{"compound": "2-atom Co cluster on the bare m-ZrO2(-111) surface", "system": "lowest form found, unreacted with the surface", "method": "PBEsol", "remark": "the same calculation in r2SCAN+rVV10 missed its lab check", "energy per metal atom referenced to the bulk phase of the metal [eV]": 2.66, "mean adsorption energy per atom relative to free atoms (positive = exothermic) [eV]": 3.16}
{"compound": "AlClI* → AlI* + Cl* on the Al-terminated NiAl(100) surface", "method": "r²SCAN+rVV10//rev-vdW-DF2", "remark": "the same calculation in rev-vdW-DF2 missed its lab check", "forward activation barrier from the adsorbed reactant [eV]": 0.28}
{"compound": "gas-phase dissociation Mo(CO)4(py) → Mo(CO)3(py) + CO", "system": "py: pyridine", "method": "ωB97M-V//ωB97X-D3(BJ)", "remark": "not checked against measurements", "BDE(0 K) [eV]": 1.44}
{"compound": "H-terminated Si(110) (one H per surface Si atom)", "system": "etch step (*Si)(*SiH)2Si• + SF4(g) → (*Si)(*SiH)2SiF + SF3(g) (the dangling bond taking F from SF4), 1.25 nm² cell", "method": "rev-vdW-DF2//r²SCAN+rVV10", "remark": "not checked against measurements", "ΔE_ads prior to reaction (< 0 when bound) [eV]": -0.45, "energy change on forming the adsorbed products from the separated reactants [eV]": -1.94}
{"compound": "Co(0001) (clean)", "system": "band of the Mo-Cl stretch of Cl bonded to Co and Mo (mixed with the symmetric Co-O stretch of O bonded to two Co and Mo; 2 modes per cell) at the reacting site after the step MoO2Cl2 → MoOCl2* + O*, 0.8 nm² cell", "method": "rev-vdW-DF2", "remark": "not checked against measurements; the product may have lower forms", "out-of-plane IR intensity per cell [km/mol]": 4.2}
{"compound": "amorphous In-Ga oxide (In:Ga = 1:5)", "system": "O atom (bonded to 3 Ga; 3.46 Å from the defect) at interstitial H (charge -1; as a hydroxyl; nearest metals Ga at 2.2 Å, Ga at 2.3 Å, Ga at 2.3 Å, Ga at 2.6 Å and Ga at 2.7 Å)", "method": "r2SCAN", "remark": "such values missed their lab check; a learned potential made the glass; metals trap two of the electrons, and in HSE06 such forms are almost never as stable as charge +1; includes a lasting rearrangement of the glass", "C_Q(¹⁷O) [MHz]": 4.67, "η (EFG)": 0.77}
{"compound": "gaseous TiCl4(py)", "system": "name: tetrachloro(pyridine)titanium", "method": "G0W0@ωB97X-D3(BJ)//ωB97X-D3(BJ)", "remark": "not checked against measurements", "ionization energy of occupied level 1, counted from the highest, degenerate levels grouped [eV]": 10.4, "ionization energy of occupied level 2, counted from the highest, degenerate levels grouped [eV]": 10.7, "ionization energy of occupied level 3, counted from the highest, degenerate levels grouped [eV]": 10.7, "ionization energy of occupied level 4, counted from the highest, degenerate levels grouped [eV]": 11.0, "ionization energy of occupied level 5, counted from the highest, degenerate levels grouped [eV]": 11.3, "ionization energy of occupied level 6, counted from the highest, degenerate levels grouped [eV]": 11.3}
{"compound": "low quartz (SiO2)", "system": "defect pair of Al on the Si site and Zr on the Si site, net spin 1 μB at charge 0 and 0 μB at charge -1", "method": "HSE06", "remark": "the pair isn't bound at some charges; such energies were too low in their lab check", "vertical emission energy for radiative capture of an electron by the defect in charge state 0 [eV]": 4.65, "optical ionization energy (vertical) for electron detrapping from charge -1 [eV]": 7.24, "vertical emission energy for radiative capture of a hole by the defect in charge state -1 [eV]": 0.59, "vertical photoionization energy for hole emission from charge state 0 [eV]": 3.17}
{"compound": "antiferrodistortive SrTiO3", "system": "Ir on the Ti site, charge 0, spin 1/2, about C1 symmetry, nucleus: Ti with 6 O at 1.88 to 2.03 Å, 3.91 Å from the atom with the most spin, mean of 2 alike", "method": "HSE06", "remark": "not checked against measurements; some of the distortion may be the host's own", "C_Q(⁴⁷Ti) [MHz]": -6.18, "quadrupole asymmetry parameter": 0.67}
{"compound": "amorphous mixed oxide of indium, gallium and zinc in the atomic proportions 3:2:1", "system": "Ga atom (bonded to 4 O; 3.69 Å from the defect) at an O vacancy (charge +2; the missing O was bonded to 1 In and 2 Ga; nearest metals In at 1.9 Å, Ga at 2.2 Å, Ga at 2.7 Å, Ga at 3.4 Å and Ga at 3.5 Å)", "method": "LAK on r²SCAN geometries", "remark": "such values missed their lab check; a learned potential made the glass; includes a lasting rearrangement of the glass", "C_Q(⁷¹Ga) [MHz]": -25.6}
{"compound": "N2H4* → 2 NH2* step on Mo(321) bearing an adlayer of 3.6 N(CH3)2/nm²", "system": "1.11 nm² cell", "method": "r²SCAN+rVV10//rev-vdW-DF2", "remark": "the same calculation in rev-vdW-DF2 missed its lab check on clean surfaces' barriers; any barrier to entering the layer is left out", "E_TS relative to the gas-phase reactant [eV]": -0.82}
{"compound": "Ir deposition on an Ir(111) substrate by thermal ALD with sequential exposures to IrH(CO)4 and then H2", "system": "doses: 10 Pa for 2 s then 100 Pa for 10 s, with 5 s purges", "method": "a mean-field microkinetic model on r²SCAN+rVV10//rev-vdW-DF2 (worse than guessing on published processes)", "remark": "this model missed its lab check; the model has no sink for the precursor's carbon, so any that stays limits growth; unlimited, CVD-like growth from an endless supply of gas", "net Ir atom uptake per ALD cycle at 200 °C [atoms/nm²]": 310}
{"compound": "W(110) (clean)", "system": "band of the C-O stretch of CO bonded to Mo (the highest in wavenumber of 3 such; one mode per cell) at the reacting site after the step Mo(CO)6 → Mo(CO)5* + CO*, 1.1 nm² cell", "method": "rev-vdW-DF2", "remark": "the product may have lower forms", "mean internuclear distance r of the bonds taking part in the stretch [Å]": 1.151}
{"compound": "Si3N4 (amorphous, 4.3 NH2 + 4.3 NH per nm²)", "system": "C atom (in a molecule with no bond to the surface; bonded to 3 C and Ru; one of 2 alike) of intact adsorbed Ru(EtCp)2, coverage 0.86 per nm²", "method": "r²SCAN ΔSCF on r²SCAN+rVV10 geometries", "remark": "its lab check passed, but had no case like this; one small patch, and a learned potential made the glass; the surface is metastable, as it has a lower form", "E_B(C 1s) (adsorbate-free surface E_vac = 0, calibrated to one experimental line) [eV]": 288.99}
{"compound": "an extra N atom in amorphous Ta75Si25", "system": "in one cell, at the highest saddle of the easiest endless path, with nearby atoms Si 1.82, Ta 2.12, Ta 2.14, Ta 2.36, Ta 2.44, Ta 2.65 Å away", "method": "r2SCAN", "remark": "a learned potential made the glass; no mode is imaginary here, as the unstable one also moves the host", "N vibrational frequency (frozen host, lowest of three modes) [1/cm]": 103, "ν_2 of N (fixed host, ν_1 ≤ ν_2 ≤ ν_3) [1/cm]": 380, "highest of the three N vibrational frequencies with host atoms fixed [1/cm]": 627}
{"compound": "gaseous CoHCl", "system": "name: chlorohydridocobalt", "method": "binary-encounter-Bethe (BEB) theory on G0W0 levels//ωB97X-D3(BJ)", "remark": "not checked against measurements", "maximum total electron-impact ionization cross section [Å²]": 7.24, "electron energy at the ionization cross section maximum [eV]": 80}